Fe2Co (space group P-6m2, #187), (11-20) facet, 3.6 Å thick by PBEsol (remark: doubtful: the cells may differ in a second way, such as a distortion that only some of them made, so their differences needn't come from the stated change) → density of states within about 0.2 eV of the Fermi level 0.934 states/eV per atom, spin polarisation near the Fermi level -55.66 %
Pb2SeTe (space group P2/m), (110) surface, 11.5 Å film by PBEsol → surface energy 0.43 J/m²
SrPd2Al (space group R-3m, #166), Sr-site La, site fraction 1/8 by HISS → density of states within about 0.4 eV of the Fermi level 0.376 states/eV per atom
Sr2ScNbO6 (space group C2/m, #12), neutral Sr vacancy defect, 30-site supercell by r2SCAN → net spin moment of the cell 2 μB, largest spin moment on one atom 0.371 μB
SbSe (space group C2/m, #12) by LDA → formation energy -0.13 eV per atom
Zr2PbC MAX phase, neutral C vacancy defect, 32-site supercell by r2SCAN → density of states within about 0.4 eV of the Fermi level 0.480 states/eV per atom
MgScCu2 (space group Fm-3m, #225) by HSEsol → density of states within about 0.2 eV of the Fermi level 0.542 states/eV per atom, mean Fermi velocity 6.144 10⁵ m/s
CaCu3O4 (space group Cmmm, #65), Ca-site Y, site fraction 1/4 by BEEF-vdW (remark: doubtful: it includes the strain energy of another functional's geometry) → substitution energy -1.86 eV
Sr5Pt2Sn (space group I4/mcm) by AM05 (remark: doubtful: it includes the strain energy of another functional's geometry) → formation energy -0.62 eV per atom
LiBC4N4 (space group P-43m, #215), B-site Ga, site fraction 1/4 by revPBE0 → computed widest gap near the Fermi level 8.730 eV, computed gap between filled and empty levels 8.730 eV
Au8In2Ge (space group Immm, #71), (001) facet, 17.7 Å thick by PET-MAD-S 1.6 (machine-learned potential) → surface energy 0.89 J/m²
HfCoSi (space group Pnma, #62), neutral interstitial Co, 24-site supercell, all Δμ = 0 relative to the elemental phases by r²SCAN-L (remark: doubtful: it includes the strain energy of another functional's geometry) → formation energy 2.52 eV
BaRh2GaAs (space group I4mm, #107), Ga-site Sn, site fraction 1/5 by r2SCAN → lattice constant a 4.200 Å, lattice constant c 12.34 Å, mean distance from the doped site to its 4 nearest neighbours 2.588 Å, change in volume per atom 1.929 %
Cu2SnSSe2 (space group Cmc2_1, #36) by PBEsol → formation energy -0.28 eV per atom
UAs2 (space group P4/nmm), (100) surface, 7.8 Å film by PBEsol+SOC → density of states within about 0.2 eV of the Fermi level 1.876 states/eV per atom, largest spin moment on one atom 1.150 μB, largest orbital moment on one atom, in size 1.565 μB
VPt3Zn2, (110) film, ~8 Å thick ({110} of the parent tetragonal lattice) by r2SCAN → density of states within about 0.2 eV of the Fermi level 0.692 states/eV per atom